Simulation summary

Compound & Space group & Method & Result \\
\hline
Ni4Pt3 & I4/mmm & r2SCAN meta-GGA & resistivity–mean free path product along the worst axis 11.3 ×10⁻¹⁶ Ω m²; transport spin polarization 38 % \\
K2Na2Sm4Ta2O13 & C2/c & r2SCAN meta-GGA & magnitude of CQ(Na) 1.64 MHz; Na NQR frequency ν_NQR (highest line) 0.823 MHz; Vzz(Ta) 22.2 ×10²¹ V/m²; EFG asymmetry parameter η at the Ta site 0.88; magnitude of CQ(Ta) 1698 MHz; Ta NQR frequency ν_NQR (highest line) 334 MHz \\
K2U2HfS6 & C2/m & r2SCAN+rVV10 & Vzz(K) -1.69 ×10²¹ V/m²; EFG asymmetry parameter η at the K site 0.14; magnitude of CQ(K) 2.47 MHz; K NQR frequency ν_NQR (highest line) 1.24 MHz; Vzz(Hf) -2.76 ×10²¹ V/m²; EFG asymmetry parameter η at the Hf site 0.71 \\
PbAm2O2 & I4/mmm & r2SCAN meta-GGA & reflectance at 450 nm 24 %; reflectance at 550 nm 50 %; reflectance at 633 nm 56 %; reflectance at 650 nm 56 % \\